First-principles data

Compound & Case & Functional & Remark & Energy of formation [eV] \\
\hline
hexagonal close-packed ruthenium & neutral B interstitial, 36-atom cell, chemical potentials of the pure elements & r2SCAN meta-GGA & doubtful: it includes the strain energy of another functional's geometry & 1.51 \\